* Na<sub>3</sub>AuO<sub>2</sub> in No. 136: DFT (r2SCAN) ΔE<sub>f</sub> -1.2 eV atom⁻¹
* K<sub>2</sub>Li<sub>3</sub>AgV<sub>2</sub>O<sub>8</sub> in No. 81: LAK (remark: doubtful: it includes the strain energy of another functional's geometry) ΔE<sub>f</sub> -2.3 eV atom⁻¹
* Ta3Nb5C6Si2 in P3m1: DFT (PBEsol) ΔE<sub>f</sub> -0.6 eV atom⁻¹
* lithium peroxide (LiO) in No. 62: r2SCAN+rVV10 ΔE<sub>f</sub> -1.6 eV atom⁻¹; vs experiment: Li2O2 (P63/mmc): formation enthalpy = -634.3 kJ/mol (298.15 K)
* Zr<sub>4</sub>NbZn<sub>3</sub> in No. 123: SOGGA (remark: doubtful: it includes the strain energy of another functional's geometry) ΔE<sub>f</sub> -0.2 eV atom⁻¹
* Pb<sub>6</sub>STe<sub>2</sub>Se<sub>3</sub> in No. 12: DFT (r2SCAN) ΔE<sub>f</sub> -0.6 eV atom⁻¹
* KAg<sub>3</sub>ZrSe<sub>4</sub> in No. 215: hybrid DFT (HSE06) ΔE<sub>f</sub> -0.9 eV atom⁻¹
* YPdNiIn in No. 216: DFT (r2SCAN) ΔE<sub>f</sub> -0.6 eV atom⁻¹
* beta′-MoO3 in P21/c: WC (remark: doubtful: it includes the strain energy of another functional's geometry) ΔE<sub>f</sub> -2.1 eV atom⁻¹; vs experiment: MoO3 (Pnma): formation enthalpy = -176.5 kcal/mol, or -1.913 eV/atom (291 K)
* CuBiSeTe in No. 166, sheet, 1 layer thick: DFT-LDA (remark: doubtful: it includes the strain energy of another functional's geometry) ΔE<sub>f</sub> -0.1 eV atom⁻¹
* GaBiV<sub>2</sub>O<sub>8</sub> in No. 2: DFT (r2SCAN) ΔE<sub>f</sub> -2.2 eV atom⁻¹
* La<sub>2</sub>Ni<sub>2</sub>Au in No. 65: r2SCAN+rVV10 ΔE<sub>f</sub> -0.5 eV atom⁻¹
* Au<sub>5</sub>Ag<sub>2</sub> in No. 15: MACE-MPA-0 (machine-learned potential) ΔE<sub>f</sub> 0.0 eV atom⁻¹
* Sr2AuAsO6 in C2/m: DFT (PBEsol) ΔE<sub>f</sub> -1.7 eV atom⁻¹
* KNa<sub>2</sub>P in No. 225: PET-OMat-S (machine-learned potential) ΔE<sub>f</sub> -0.3 eV atom⁻¹
* CaRu<sub>4</sub>Sn<sub>6</sub> in No. 121: DFT-LDA (remark: doubtful: it includes the strain energy of another functional's geometry) ΔE<sub>f</sub> -0.2 eV atom⁻¹